Simulation summary

| formula | space group | case | theory | remark | formation energy [eV] |
|---|---|---|---|---|---|
| rock-salt barium monoselenide | Fm$\bar{3}$m, cubic | neutral hydrogen interstitial defect (H$_{\mathrm{i}}$), 32-atom cell, Se-rich | GGA-PBE | doubtful: it includes the strain energy of another functional's geometry | 1.74 |
| Mo$_{2}$S$_{2}$SeTe | P3m1, trigonal | neutral vacant molybdenum site (VMo) (site 4 of 4), 36-atom cell, from the pure elements | optB86b-vdW | doubtful: it includes the strain energy of another functional's geometry | 5.26 |
| WSiC$_{2}$ | P3m1, trigonal | neutral carbon on the tungsten site (CW) (site 2 of 2), under -0.5% of biaxial strain in the (0001) plane (on the ordered crystal's own axes), 32-atom cell, from the pure elements | GGA-PBEsol | - | 1.98 |
| BiSb$_{3}$Se$_{2}$Te$_{4}$ | - | neutral antimony on the selenium site (SbSe) (next to 1 Bi and 5 Sb) in a sheet, 20-atom cell, from the pure elements | GGA-PBEsol | doubtful | 1.46 |
| ordered Zr$_{0.5}$Ti$_{0.5}$Si | P2$_{1}$/m, monoclinic | neutral vacant silicon site (VSi) (next to 2 Si, 3 Ti and 4 Zr), 32-atom cell, from the pure elements | DFT-LDA | doubtful: it includes the strain energy of another functional's geometry | 3.05 |
| TiNbRu$_{4}$Al$_{2}$ | R$\bar{3}$m, rhombohedral | neutral ruthenium on the niobium site (RuNb), 32-atom cell, from the pure elements | GGA-PBE | - | 2.15 |
| CaMg$_{2}$ | P6$_{3}$/mmc, hexagonal | neutral calcium on the magnesium site (CaMg) (12-fold site), 36-atom cell, Mg-rich | GGA-PBEsol | - | 0.82 |
| MnMoO4 | P2/c | neutral Mo vacancy, 24-atom cell, from the pure elements | r2SCAN+rVV10 | not the ground state; doubtful: it includes the strain energy of another functional's geometry | 4.39 |
| ZrTaC2 | R-3m | neutral Ta vacancy, 28-atom cell, from the pure elements | r²SCAN | - | 6.42 |
| Mg2Pb2SSe3 | P1 | neutral S vacancy (next to 3 Mg and 3 Pb), 32-atom cell, from the pure elements | PET-OMat-S (machine-learned potential) | - | 2.50 |
| K$_{2}$TaNbO$_{6}$ | P4/mmm, tetragonal | neutral niobium on the tantalum site (NbTa), 40-atom cell, from the pure elements | SevenNet-l3i5+D3(BJ) (machine-learned potential) | - | 1.22 |
| Mo$_{4}$S$_{3}$Se$_{4}$Te | P3m1, trigonal | neutral molybdenum on the sulfur site (MoS) (site 1 of 3), 36-atom cell, from the pure elements | rev-vdW-DF2 | - | 5.03 |
| ordered CdS$_{0.75}$Se$_{0.25}$ | P3m1, trigonal | neutral vacant cadmium site (VCd) (site 1 of 4), 32-atom cell, from the pure elements | r²SCAN | doubtful | 4.33 |
| SnPtTe$_{4}$ | P2/m, monoclinic | neutral tellurium on the platinum site (TePt), 24-atom cell, from the pure elements | SevenNet-l3i5 (machine-learned potential) | doubtful: it includes the strain energy of another functional's geometry | 1.44 |
| La$_{3}$AgSiS$_{7}$ | P6$_{3}$, hexagonal | neutral interstitial lanthanum (La$_{\mathrm{i}}$), 24-atom cell, from the pure elements | PET-OMat-S (machine-learned potential) | - | 0.87 |
| antifluorite Be2B | Fm-3m | neutral N interstitial, 48-atom cell, Be-rich | MS2 | doubtful: it includes the strain energy of another functional's geometry | -2.30 |
| silicon monophosphide (SiP) | - | neutral vacant phosphorus site (VP) (site 1 of 3) in a sheet, 36-atom cell, Si-rich | GGA-PBE | doubtful | 2.47 |
| GaAl$_{3}$As$_{2}$SbP | Pm, monoclinic | neutral interstitial arsenic (As$_{\mathrm{i}}$), 32-atom cell, from the pure elements | MACE-MPA-0 (machine-learned potential) | - | 2.33 |
| WMoSe2Te2 | P3m1 | neutral Te-on-Se antisite (site 1 of 4), 48-atom cell, from the pure elements | r2SCAN+rVV10 | - | 0.72 |
| Ta$_{2}$NbC$_{3}$ | P$\bar{3}$m1, trigonal | neutral vacant niobium site (VNb), 24-atom cell, from the pure elements | GGA-PBE | doubtful: it includes the strain energy of another functional's geometry | 3.85 |
| Ti3NbAl2C2 | P3m1 | neutral Nb interstitial, 32-atom cell, from the pure elements | GGA-PBEsol | doubtful: it includes the strain energy of another functional's geometry | 3.62 |
| K5Te3 | I4/m | neutral Li interstitial, 32-atom cell, K-rich | PBE+D3(BJ) | doubtful: it includes the strain energy of another functional's geometry | -1.13 |
| YScN$_{2}$ | P4/mmm, tetragonal | neutral scandium on the yttrium site (ScY), 32-atom cell, from the pure elements | PET-OMat-S (machine-learned potential) | - | -0.46 |
| wurtzite indium monophosphide | - | neutral phosphorus on the indium site (PIn), 36-atom cell, P-rich | MACE-MPA-0+D3(BJ) (machine-learned potential) | - | 1.12 |
| trigonal elemental selenium | - | neutral monovacancy (VSe), 27-atom cell, from the pure elements | GGA-PBEsol | - | 1.35 |
| In$_{4}$GaP$_{4}$As | Cm, monoclinic | neutral arsenic on the phosphorus site (AsP) (site 1 of 4), 30-atom cell, from the pure elements | GGA-PBE | - | 0.06 |
| ordered Sn$_{0.25}$Ge$_{0.75}$ | P3m1, trigonal | neutral vacant germanium site (VGe) (next to 1 Ge and 3 Sn), 36-atom cell, Ge-rich | DFT-LDA | - | 1.04 |
| Cd$_{3}$SeTe$_{2}$ | P3m1, trigonal | neutral cadmium on the selenium site (CdSe), 24-atom cell, from the pure elements | GGA-PBE | - | 2.81 |
| ordered AlAs$_{0.5}$P$_{0.5}$ | P$\bar{4}$m2, tetragonal | neutral vacant phosphorus site (VP), 64-atom cell, from the pure elements | MACE-MPA-0+D3(BJ) (machine-learned potential) | - | 3.64 |
| ordered Sn$_{0.125}$Si$_{0.875}$C | Pm, monoclinic | neutral vacant silicon site (VSi) (site 4 of 7), 32-atom cell, from the pure elements | PBE+D3 | doubtful: it includes the strain energy of another functional's geometry | 7.00 |
| HfTiO4 | Pmc21 | neutral O interstitial, 24-atom cell, from the pure elements | SevenNet-l3i5 (machine-learned potential) | - | 0.92 |
| Heusler Co$_{2}$MnGa | Fm$\bar{3}$m, cubic | neutral manganese on the cobalt site (MnCo), 32-atom cell, from the pure elements | GGA-PBEsol | doubtful | 0.11 |